DFT results

At the HSE06 hybrid DFT level, the (101) surface of ThFe2Ge2 (I4/mmm) (7.5 Å film) (remark: doubtful: the cells may differ in a second way, such as a distortion that only some of them made, so their differences needn't come from the stated change) shows a work function of 4.5 eV. According to HSE06 hybrid DFT, the (100) surface of V8Mo3 (C2/m) (10.7 Å film) (remark: doubtful: it includes the strain energy of another functional's geometry) has a surface energy of 3.0 J/m². At the r2SCAN meta-GGA level, neutral antisite magnesium on the zirconium sublattice (Mg_Zr) (12-fold site) in MgZr6Bi2 (P31m) (27 atoms per supercell) shows a density of states within about 0.4 eV of the Fermi level of 0.733 states/eV per atom. According to DFT-LDA, a (110) thin film of RbK4F5 (~11 Å slab cut parallel to {321} of the cubic parent structure, with Tl occupying the outermost K sites) has an electron affinity of 1.8 eV. At the DFT (PBEsol) level, the Mg4GaSn5 (101) surface (P4/mmm) (9.9 Å slab) shows a work function of 3.8 eV. According to r2SCAN meta-GGA, Mg3Y3CuZn2 (P-62m) has a density of states within about 0.2 eV of the Fermi level of 0.767 states/eV per atom. According to BEEF-vdW, Ba5Ca (P-62m) has a formation energy of 0.0 eV per atom. At the r2SCAN meta-GGA level, La2PbTiO6 (R3) shows a lattice constant a of 5.920 Å and a lattice constant c of 15.33 Å. At the r2SCAN meta-GGA level, N substituting for O in BaH4O2Br2 (C2/c) (1 in 16) (remark: doubtful) shows a computed widest gap near the Fermi level of 3.156 eV. At the rMS-RPBEl level, a neutral vacant barium site (Va_Ba) (site 4 of 4) in Ba7Sb4O (C2/m) (pure-element reservoirs, 36-atom supercell) (remark: doubtful: it includes the strain energy of another functional's geometry) shows a formation energy of 2.7 eV. At the HSE06 hybrid DFT level, a nickel atom occupying a gold lattice site (Ni_Au) in LaPdAuIn (R3m) (1 out of 8) shows a substitution energy of 0.7 eV. According to rVV10, Li substituting for Ag in La2NiAgZn (P21/m) (25% Li) has a density of states within about 0.4 eV of the Fermi level of 0.817 states/eV per atom. At the HSE06 hybrid DFT level, the (010) surface of Bi3TeSe3 (P21/m) (8.1 Å film) shows an ionization energy of 5.1 eV. According to BLYP, TiZr8 (P6/mmm) has a computed band gap of 0.0 eV. At the r2SCAN+rVV10 level, CdPb3S4 (Pm-3m) shows a density of 7.216 g/cm³, a mean distance to the nearest neighbour of 2.916 Å, a lattice constant a of 5.833 Å, a mean distance from Pb to its 6 nearest neighbours of 2.916 Å and a mean distance from Cd to its 6 nearest neighbours of 2.916 Å. At the HSE06 hybrid DFT level, a neutral Mo-on-Sn antisite in MoSn2 (I4/mcm) (24-atom cell, Mo-rich) (remark: doubtful: it includes the strain energy of another functional's geometry) shows a formation energy of 2.6 eV. According to r2SCAN+rVV10, SnPtS4 (C2/m) has a volume of 21 Å³ per atom. At the HSE06 hybrid DFT level, the (110) surface of CsKPdH2 (I4mm) (9.0 Å film) shows a computed smallest direct gap of 2.105 eV. At the r2SCAN meta-GGA level, the SrTiSb2 (11-20) surface (R-3m) (8.2 Å slab) shows a surface energy of 0.7 J/m². At the DFT-LDA level, CdZn3Se3Te (P3m1) (remark: doubtful: it includes the strain energy of another functional's geometry) shows a formation energy of -0.5 eV per atom. According to r2SCAN meta-GGA, a sheet of NiS2 has an electron affinity of 4.4 eV. At the HSE06 hybrid DFT level, a neutral S vacancy (site 3 of 5) in Pb10S9Se (C2/m) (40-atom cell, from the pure elements) shows a formation energy of 2.3 eV. According to r2SCAN meta-GGA, SrLaCuS3 (Cmcm) has a formation energy of -2.0 eV per atom. According to r2SCAN meta-GGA, Si substituting for P in a sheet of MgPSe3 (12.5% Si) has a computed widest gap near the Fermi level of 2.482 eV and a computed gap between filled and empty levels of 0.000 eV.